ωB97M-V/SMD//B3LYP-D4 predicts that Y-O bond breaking by HCl(aq) in Y2O3 modeled as an YF2(H2O)-OY(OH)2(H2O) cluster (3 further explicit waters, etchant at 1 mol/L, its parts already together, a path on which the metal first binds the new group) (remark: this method missed its lab check; the change with temperature is unreliable; rough, as its top isn't a saddle; the metal has fewer neighbors than in many solids, so may react far more easily than its film; the metal may hold too few waters; ωB97M-V's barriers on metals are below measured ones; forms with a further bridge, which can be much lower, were left out) has a free energy of activation ΔG_act (80 °C, max. rise from reactants or any prior minimum) of 48.5 kJ/mol and a log10 of the Eyring rate constant per bond (s⁻¹) at 80 °C and 1 M preassociated etchant of 5.7.

rev-vdW-DF2 predicts that the CH3CH(CH3)NCHCHNC(CH2)CH3* fragmentation step giving CH3CH(CH3)NCHCHN* + CH3CCH2* on a NiSi(111) slab with an Ni/Si mixed termination (remark: not checked against measurements) has a ΔE_r (each adsorbed species calculated separately) of -0.34 eV.